When gaseous Ag(Me-amd) (name: (N,N'-dimethylacetamidinato)silver) is calculated with binary-encounter-Bethe (BEB) theory on G0W0 levels//ωB97X-D3(BJ) (remark: not checked against measurements), the total electron-impact ionization cross section at 8 eV is 0.236 Å², the total electron-impact ionization cross section at 10 eV is 0.993 Å², the total electron-impact ionization cross section at 12 eV is 2.09 Å², the total electron-impact ionization cross section at 15 eV is 4.64 Å², the total electron-impact ionization cross section at 20 eV is 9.68 Å² and the total electron-impact ionization cross section at 30 eV is 16.6 Å².

We ran binary-encounter-Bethe (BEB) theory on G0W0 levels//ωB97X-D3(BJ) on gaseous VI (name: vanadium monoiodide) (remark: not checked against measurements) and found that its total electron-impact ionization cross section at 8 eV is 0.0520 Å², its total electron-impact ionization cross section at 10 eV is 0.829 Å², its total electron-impact ionization cross section at 12 eV is 2.40 Å², its total electron-impact ionization cross section at 15 eV is 4.41 Å², its total electron-impact ionization cross section at 20 eV is 6.73 Å² and its total electron-impact ionization cross section at 30 eV is 9.32 Å².

When gaseous HfBr(NMe2) (name: bromo(dimethylamido)hafnium) is calculated with binary-encounter-Bethe (BEB) theory on G0W0 levels//ωB97X-D3(BJ) (remark: not checked against measurements; the spin-orbit correction may lower a closed shell slightly too much), the total electron-impact ionization cross section at 8 eV is 0.646 Å², the total electron-impact ionization cross section at 10 eV is 1.66 Å², the total electron-impact ionization cross section at 12 eV is 3.13 Å², the total electron-impact ionization cross section at 15 eV is 5.79 Å², the total electron-impact ionization cross section at 20 eV is 9.91 Å² and the total electron-impact ionization cross section at 30 eV is 15.0 Å².

When gaseous RuH (name: ruthenium monohydride) is calculated with binary-encounter-Bethe (BEB) theory on G0W0 levels//ωB97X-D3(BJ) (remark: not checked against measurements), the total electron-impact ionization cross section at 8 eV is 0.0657 Å², the total electron-impact ionization cross section at 10 eV is 0.711 Å², the total electron-impact ionization cross section at 12 eV is 1.75 Å², the total electron-impact ionization cross section at 15 eV is 3.21 Å², the total electron-impact ionization cross section at 20 eV is 4.97 Å² and the total electron-impact ionization cross section at 30 eV is 6.86 Å².

When gaseous ScBr (name: scandium monobromide) is calculated with binary-encounter-Bethe (BEB) theory on G0W0 levels//ωB97X-D3(BJ) (remark: not checked against measurements; a ground state's spin is unsure), the total electron-impact ionization cross section at 8 eV is 0.452 Å², the total electron-impact ionization cross section at 10 eV is 1.13 Å², the total electron-impact ionization cross section at 12 eV is 2.46 Å², the total electron-impact ionization cross section at 15 eV is 4.42 Å², the total electron-impact ionization cross section at 20 eV is 6.63 Å² and the total electron-impact ionization cross section at 30 eV is 8.83 Å².

When gaseous Ru(CO)3(NMe3) (name: tricarbonyl(trimethylamine)ruthenium) is calculated with binary-encounter-Bethe (BEB) theory on G0W0 levels//ωB97X-D3(BJ) (remark: not checked against measurements), the total electron-impact ionization cross section at 8 eV is 0.216 Å², the total electron-impact ionization cross section at 10 eV is 1.31 Å², the total electron-impact ionization cross section at 12 eV is 2.54 Å², the total electron-impact ionization cross section at 15 eV is 4.49 Å², the total electron-impact ionization cross section at 20 eV is 9.97 Å² and the total electron-impact ionization cross section at 30 eV is 18.3 Å².

When gaseous CoH(CO)3 (name: tricarbonylhydridocobalt) is calculated with binary-encounter-Bethe (BEB) theory on G0W0 levels//ωB97X-D3(BJ) (remark: not checked against measurements), the total electron-impact ionization cross section at 8 eV is 0.0234 Å², the total electron-impact ionization cross section at 10 eV is 0.349 Å², the total electron-impact ionization cross section at 12 eV is 0.856 Å², the total electron-impact ionization cross section at 15 eV is 1.65 Å², the total electron-impact ionization cross section at 20 eV is 3.76 Å² and the total electron-impact ionization cross section at 30 eV is 7.75 Å².

We ran binary-encounter-Bethe (BEB) theory on G0W0 levels//ωB97X-D3(BJ) on gaseous GeH2(NHMe2) (name: (dimethylamine)dihydridogermanium) (remark: not checked against measurements) and found that its total electron-impact ionization cross section at 8 eV is 0.0987 Å², its total electron-impact ionization cross section at 10 eV is 0.913 Å², its total electron-impact ionization cross section at 12 eV is 2.00 Å², its total electron-impact ionization cross section at 15 eV is 3.64 Å², its total electron-impact ionization cross section at 20 eV is 6.73 Å² and its total electron-impact ionization cross section at 30 eV is 10.8 Å².